Formula; Space group; Method; Remark; Formation energy referenced to the F4̄3m phases of ScNi₄Au and ScPt₄Au [meV per atom]
ScNi2Pt2Au; Imm2; MACE-MPA-0 (machine-learned potential); doubtful: the cell and its end members may not have kept one structure; -64.76